{"formula": "PdNiGe2", "sg": "Pmn21", "case": "+3.6% biaxial strain in the (001) plane, other dimensions held", "xc": "DFT-PBEsol", "density of states within about 0.2 eV of the Fermi level [states/eV per atom]": 0.315, "energy relative to the unstrained cell [meV/atom]": 34.67, "mean in-plane stress, positive in tension [GPa]": 9.218}
{"formula": "BiPtDy", "sg": "No. 216", "xc": "DFT (r2SCAN)", "density of states within about 0.2 eV of the Fermi level [states/eV per atom]": 2.519, "mean Fermi velocity [10⁵ m/s]": 0.498, "spin polarisation near the Fermi level [%]": -94.62, "shear modulus (Hill average) [GPa]": 43.57, "Young's modulus (Hill average) [GPa]": 109.8, "elastic constant C11 [GPa]": 124.6}
{"formula": "YNaAsBr", "sg": "No. 123", "xc": "DFT (LDA)", "remark": "doubtful", "density of states within about 0.2 eV of the Fermi level [states/eV per atom]": 0.033}
{"formula": "CuCaSe2", "sg": "No. 123", "xc": "DFT-PBE", "remark": "doubtful", "density of states within about 0.2 eV of the Fermi level [states/eV per atom]": 0.309, "mean Fermi velocity [10⁵ m/s]": 6.867}
{"formula": "AlCo2AuO4", "sg": "No. 12", "xc": "DFT-PBE", "density of states within about 0.2 eV of the Fermi level [states/eV per atom]": 0.336}
{"formula": "NbTa2Ge3Si3", "sg": "No. 5", "case": "under uniaxial strain of +0.5% in the [100] direction", "xc": "DFT-PBEsol", "density of states within about 0.2 eV of the Fermi level [states/eV per atom]": 0.368, "energy relative to the unstrained cell [meV/atom]": 0.333, "uniaxial stress, positive in tension [GPa]": 1.522}
{"formula": "SnInNi", "sg": "No. 8", "case": "constrained to the AuInSn lattice", "xc": "DFT (LDA)", "remark": "doubtful", "density of states within about 0.2 eV of the Fermi level [states/eV per atom]": 0.514}
{"formula": "Al3B5C", "sg": "Amm2", "xc": "DFT (LDA)", "density of states within about 0.2 eV of the Fermi level [states/eV per atom]": 0.171}